Computed values

Ti7TaN8 (space group Fm-3m), dilute F solute by r2SCAN meta-GGA -> heat of solution of F on N's site -2.96 eV, heat of solution of F on N's site at saturation 1.39 eV, change of volume by one atom of F on N's site 4.6 Å³
Zr3Hf4N8 (space group C2/m, #12), dilute F solute by r2SCAN meta-GGA -> heat of solution of F on N's site -2.15 eV, heat of solution of F on N's site at saturation 2.46 eV, change of volume by one atom of F on N's site 3.3 Å³